{"formula": "C4CaO4", "sg": "I4_1/amd", "case": "-0.8% axial strain in the [100] direction", "xc": "r2SCAN", "volume [Å³ per atom]": 13.5}
{"formula": "Cu3S2Se", "sg": "P-4m2", "xc": "PBEsol", "volume [Å³ per atom]": 17.9}
{"formula": "PdY", "sg": "Cmcm", "xc": "r2SCAN", "transverse speed of sound in a polycrystal [km/s]": 1.959, "elastic Debye temperature [K]": 233.0}
{"formula": "F6MoRa", "sg": "R-3m", "case": "ε_biax = +1% in the (11-20) plane", "xc": "PBEsol", "magnetic moment [μB per atom]": 0.25}